Simulation summary

Si (Fd-3m, cubic), interstitial B at the Frank partial of vacancy type, Burgers vector 1/3⟨111⟩, line along ⟨110⟩, fault plane (111), core structure: 5/7 ring, with every atom fourfold, one defect per 15.4 Å of line by r2SCAN meta-GGA → shortest interatomic distance to B at the core in charge state -1 1.97 Å, Löwdin Q(B), core site, charge state -1 -0.86 e, distance of the lowest-energy site from the dislocation core centre, charge state -1 0.9 Å, excess Voronoi volume of its most stable site in the clean dislocation core, for charge state -1 0.8 %